{"formula": "IGZO (InGaZnO4)", "sg": "No. 160", "case": "(11-20) slab, 6.6 Å slab", "xc": "LDA", "mean distance to the nearest neighbour [Å]": 1.918, "distance between the film's outermost nuclei [Å]": 5.150, "shortest distance between two atoms [Å]": 1.837}
{"formula": "B20 nickel monosilicide", "case": "(110) slab, 9.5 Å slab", "xc": "PBEsol", "mean distance to the nearest neighbour [Å]": 2.295, "distance between the film's outermost nuclei [Å]": 9.012, "shortest distance between two atoms [Å]": 2.249}